Simulation summary

Compound  Space group  Case  Functional  Result
Ta3W3Mo2  Cmm2  -  r²SCAN  DOS near E_F (about ±0.2 eV) 0.599 states/eV per atom
monoclinic Mo3 S1 Se5  #8  ε_biax = +1.5% in the (001) plane  r²SCAN+D3(BJ)  atomic volume 20.5 A^3/atom